Simulation summary

With LAK on r2SCAN geometries, we obtain for an O atom (bonded to 1 In and 2 Ga; 3.96 Å from the defect) at an O vacancy holding one H (charge +1; as H on metal; the missing O was bonded to 1 In, 1 Ga and 1 Zn; nearest metals Zn at 1.8 Å, In at 2.0 Å, Ga at 2.8 Å, Zn at 3.0 Å and Zn at 3.3 Å) in underdense amorphous InGaZnO₄ of density 5.24 g/cm³ (remark: such values missed their lab check; a learned potential made the glass; the structure isn't a minimum in HSE06) a ¹⁷O quadrupole coupling C_Q (eQV_zz/h) of 5.46 MHz.